Simulation summary

crystal  theory  remark  formation energy E_f with respect to gaseous H₂O, BH₃ and H₂ [eV]
Ru(10-15) with adsorbed OBO  rev-vdW-DF2  this method missed its lab check  -3.67